free-standing (101) slab of polar orthorhombic (Pca21) ZrO2 with 8 cation layers, polar axis c, with 2 H2O taken up on each face per 37 Å² cell by PBEsol on r2SCAN+rVV10 geometries (remark: not checked against measurements; it may have no barrier to the lower form; sensitive to the arrangement of H; only metastable) → vacuum level at the polarization's positive face minus that at its negative face -1.79 eV
a free-standing (111) film of 5 cation layers cut from polar orthorhombic (Pca21) HfO2, polar axis c, with 1 HF taken up on each face per 45 Å² cell by LDA on r2SCAN+rVV10 geometries (remark: not checked against measurements; sensitive to the arrangement of H) → vacuum level at the polarization's positive face minus that at its negative face -1.97 eV
free-standing (111) slab of polar orthorhombic (Pca21) Hf0.5Zr0.5O2 with 5 cation layers, polar axis c, Hf and Zr in alternate planes, with 4 H2O taken up on each face and 1 × (H⁺ taken off on the positive face and H⁺ added on the negative face) per 45 Å² cell by r2SCAN+rVV10 (remark: not checked against measurements; some molecules are loosely bound and turn easily; sensitive to the arrangement of H) → vacuum level at the polarization's positive face minus that at its negative face 0.68 eV, change in ionisation energy from the bare film (from the bulk band edge, mean of both faces) -1.72 eV
isolated AlN(0001) slab of 3 cation planes built from the P6_3mc wurtzite phase, 2×2 cell, with 3 × (F⁻ added on the positive face and H⁺ added on the negative face) per 33 Å² cell by r2SCAN on r2SCAN+rVV10 geometries (remark: not checked against measurements; sensitive to the arrangement of H) → vacuum level at the polarization's positive face minus that at its negative face 4.67 eV